{"compound": "Al2OSc4", "space_group": "I4/mmm", "method": "OFR2", "remark": "doubtful: it includes the strain energy of another functional's geometry", "E_form [eV per atom]": -1.10}
{"compound": "CdCu2GeTe4", "space_group": "Ama2", "method": "AM05", "remark": "doubtful: it includes the strain energy of another functional's geometry", "ΔE relative to the I-42m configuration [meV/atom]": 55.79}
{"compound": "MgS6Zn5", "space_group": "C222", "system": "uniaxial [001] strain of -3%, laterally clamped", "method": "HSE06", "energy at which optical absorption first reaches 10 per micrometre [eV]": 4.932, "R at 589 nm [%]": 15.57, "real refractive index (589 nm)": 2.303, "extinction coefficient k at 589 nm": 0.000, "real refractive index (193 nm)": 3.150, "extinction coefficient k at 193 nm": 0.825}
{"compound": "L12 NbRu3", "system": "-2.4% uniaxial strain parallel to [110]", "method": "r²SCAN", "volumetric mass density [g/cm3]": 11.41, "mean distance to the closest neighbouring atom [Å]": 2.674, "distance from niobium to the closest atom in its first coordination shell [Å]": 2.674, "d_max from Nb to its first coordination shell [Å]": 2.744, "mean lateral strain ε_lat [%]": 0.736}
{"compound": "Pb7Se8Sn", "space_group": "Fm-3m", "method": "MACE-MPA-0 (machine-learned potential)", "E_form [eV per atom]": -0.56}
{"compound": "β-ytterbium orthoborate", "method": "r2SCAN+SOC", "remark": "4f levels left out", "computed bandgap [eV]": 6.11}
{"compound": "Mg3Sn4GeO8", "space_group": "Pm", "system": "at 6 GPa", "method": "r2SCAN+rVV10", "computed bandgap [eV]": 0.73}
{"compound": "HfTe4W", "space_group": "Cm", "system": "keeping the WVTe4 lattice", "method": "r2SCAN+rVV10", "mean distance to the closest neighbouring atom [Å]": 2.758, "average distance from the Hf site to its 8 nearest neighbors [Å]": 2.870}